DFT results

CdO<sub>6</sub>Sn<sub>2</sub>Sr (#146)
functional: r2SCAN
volume: 13.8 Å³/atom

CsZn2As2 (I4/mmm)
functional: PBEsol
volume: 24.6 Å³/atom